Computed values

At the rMS-RPBEl level, cubic gallium mononitride (-2% equibiaxial strain in (110)) shows an energy relative to the unstrained structure of 12.93 meV atom⁻¹ and a half-trace of the in-plane stress tensor (compression negative) of -8.846 GPa.
According to CHGNet 0.3.0 (machine-learned potential), orthorhombic ordered Mg0.5Zn0.5Te (space group Pmc21) (+2.4% equibiaxial strain in (100)) has an energy relative to the unstrained structure of 4.929 meV atom⁻¹ and a half-trace of the in-plane stress tensor (compression negative) of 1.001 GPa.
According to r2SCAN, ZnTe (space group F-43m) (+1.5% uniaxial strain along [111], other dimensions held) has an energy relative to the unstrained structure of 1.875 meV atom⁻¹ and a σ_uniaxial (tensile > 0) of 1.382 GPa.
According to r2SCAN, 2H-CuYO2 (space group P63/mmc) (+1.6% equibiaxial strain in (10-10)) has an energy relative to the unstrained structure of 5.984 meV atom⁻¹ and a half-trace of the in-plane stress tensor (compression negative) of 4.024 GPa.
According to GFN1-xTB (tight binding), orthorhombic carborundum (SiC) (space group Imm2) (+1.6% biaxial (100) strain at constant perpendicular cell length) has an energy relative to the unstrained structure of 9.226 meV atom⁻¹ and a half-trace of the in-plane stress tensor (compression negative) of 7.686 GPa.
At the LDA level, cubic titanium platinum silicide (TiPtSi) (space group F-43m) (+2% equibiaxial strain in (110)) shows an energy relative to the unstrained structure of 11.74 meV atom⁻¹ and a half-trace of the in-plane stress tensor (compression negative) of 5.884 GPa.
At the r2SCAN+D3(BJ) level, monoclinic Ga2In2SSe3 (space group Pm) (-1% equibiaxial strain in (001)) shows an energy relative to the unstrained structure of 1.709 meV atom⁻¹ and a half-trace of the in-plane stress tensor (compression negative) of -1.061 GPa.
According to MACE-MPA-0 (machine-learned potential), orthorhombic titanium nickel germanide (TiNiGe) (space group Pnma) (-1% [010] uniaxial strain) has an energy relative to the unstrained structure of 0.540 meV atom⁻¹ and a σ_uniaxial (tensile > 0) of -1.244 GPa.